Calculated properties

compound	space group	case	functional	remark	result	experiment
AgCuClBr	P3m1, #156	-	PBEsol	-	volume per atom 24 A^3/atom	-
(110)-oriented MgZnHF3 surface	Cmcm, #63	9.0 Å thick film	PET-MAD-S 1.6 (machine-learned potential)	-	surface energy per unit area 0.7 J m-2	-
PtNi3	-	film with its surfaces parallel to the (111) planes, ca. 8 Å thick, outermost platinum exchanged for manganese	r²SCAN	-	workfunction 5.0 eV	-
wurtzite SiC	-	neutral missing C atom, in the carbon-rich limit, using a cell of 36 atoms	LDA	doubtful: it includes the strain energy of another functional's geometry	defect formation energy 4.7 eV	-
PdAs2	C2/c, #15	-	LDA	-	E_f -0.3 eV atom⁻¹	-
CaGaGeH	P3m1, #156	Sn substituting for Ga, 1/9 substitution	MACE-MPA-0+D3(BJ) (machine-learned potential)	-	ΔE_sub 1.1 eV	-
(11-20)-oriented Ga2AlAs3 surface	P3m1, #156	6.1 Å thick film	HSE06@PBE	-	computed E_g^dir 1.277 eV	-
GeSnSTe	Amm2, #38	atomically thin sheet, 1-layer	r2SCAN+rVV10	doubtful	ionization energy 4.4 eV	-
(10-10)-oriented In surface	P63/mmc, #194	8.6 Å thick film	r²SCAN	doubtful: it includes the strain energy of another functional's geometry	surface energy per unit area 0.3 J m-2	In (I4/mmm): mean surface energy 0.6 J/m²
(001)-oriented ordered Hf0.5Ti0.5O2 surface	P-421m, #113	18.5 Å thick film	HSEsol	-	ionization energy 6.0 eV	-
TiMo3N4	P-6m2	neutral N vacancy (next to 3 Mo and 3 Ti), 32-atom cell, from the pure elements	PET-OMat-S (machine-learned potential)	-	defect formation energy 3.1 eV	-
ordered Ge0.375Si0.625	Cmm2, #35	neutral antisite Si on the Ge sublattice (next to 1 Ge and 3 Si), simulation box of 32 atoms	GFN1-xTB (tight binding)	-	computed widest band gap in the vicinity of the Fermi level 0.236 eV; computed energy of the lowest unoccupied state relative to the highest occupied state 0.236 eV	-